DFT results

wz-GaN:Mg,Mo with 12.5% Mg and 4.17% Mo as percentages of all cation sites, stress-free, one quasi-random Ga40Mg6Mo2N48 cell
functional: LDA
remark: not checked against measurements
static permittivity perpendicular to c (at fixed strain): 11.07
static permittivity along c (at fixed strain): 13.01

w-ZnO with 4.17% Ti and 4.17% compensating vacancies on the cation sublattice, stress-free, one quasi-random Zn44Ti2O48 cell
functional: HSE06
remark: not checked against measurements
static permittivity perpendicular to c (at fixed strain): 8.29
static permittivity along c (at fixed strain): 9.98

wurtzite GaN with 16.7% Sc on the cation sublattice, (0001) film at 0% biaxial strain, one quasi-random Ga40Sc8N48 cell
functional: LDA
remark: not checked against measurements
static permittivity perpendicular to c (at fixed strain): 10.35
static permittivity along c (at fixed strain): 11.94

wurtzite ZnO with 33.3% Mg on the cation sublattice, stress-free, one quasi-random Zn32Mg16O48 cell
functional: r2SCAN
remark: not checked against measurements
static permittivity perpendicular to c (at fixed strain): 7.34
static permittivity along c (at fixed strain): 8.32